## GdHg<sub>7</sub>PS<sub>7</sub>Se<sub>8</sub>Zn<sub>8</sub> (Cm, No. 8), (1 1 -3) slab
r2SCAN+rVV10 results
surface energy: 0.5 J/m²

## Cr<sub>4</sub>N<sub>5</sub>Zr (R-3m, No. 166), (0001) slab
r2SCAN meta-GGA results
surface energy: 2.8 J/m²